InAl2P2As in I-4m2 | DFT (LDA) | directionally averaged hole effective mass (harmonic mean): 0.231 mₑ
PdSiTe in No. 216 | hybrid DFT (HSE06) | E$_{f}$: -0.10 eV/atom
Li12Sb3As in Pm-3m | DFT (LDA) (remark: doubtful: it includes the strain energy of another functional's geometry) | ΔE$_{mix}$ vs. Fm$\bar{3}$m Li$_{3}$Sb and Fm$\bar{3}$m Li$_{3}$As: 7.292 meV atom⁻¹
ordered TiW$_{0.5}$Mo$_{0.5}$SSe$_{3}$ in No. 25, under biaxial strain of -1% in the (010) plane | DFT (r2SCAN) | near-Fermi-level density of states (DOS, window half-width ≈ 0.4 eV): 0.477 states/eV per atom